Computed values

formula	space group	case	method	calculated energy band gap [eV]
ScNbN2 (scandium niobium nitride)	P63/mmc	-	TPSS	0.00
Co2Cu3Pd3 intermetallic	Pmmm	(1+1) SL	HISS	0.00
Sn2SeS	Pm	1 + 1 superlattice	N12-SX	0.69
LaAg2AlIn intermetallic	I4mm	(1+1) SL	r²SCAN	0.00
ordered Al0.5Ga0.5N	R3m	(1+1) SL	GLLB-SC	4.35
TaRh2Ni	Amm2	-	WC	0.00
ordered Hf0.5Ti0.5Ir	P4/mmm	(1+1) SL	TPSS	0.00
GeSb2Se4	-	freestanding sheet	HSE06	0.40
Nb2MoCu intermetallic	P4/mmm	-	r²SCAN	0.00
ZnSiSbAs	C2	3 + 3 superlattice	LDA	0.22
CrSCl	-	freestanding sheet, parallel-stacked bilayer, Cl on top of Cl	HSE06	2.37
CoCu2 intermetallic	Cmcm	-	HISS	0.00